Simulation summary

tetragonal Hf1 N2 Sr1 (No. 129) by DFT (r2SCAN) => shear modulus G 47 GPa, Young modulus 126 GPa